DFT results

At the r²SCAN level, a Zr_In center in chalcopyrite InAgS2 [I-42d, no. 122] (12.5% Zr) (remark: doubtful: the moment doesn't fit the electron count, so bands are partly filled on this k-mesh) shows a cell spin magnetic moment of 0.778 μB and a largest single-site spin moment (m_max) of 0.343 μB.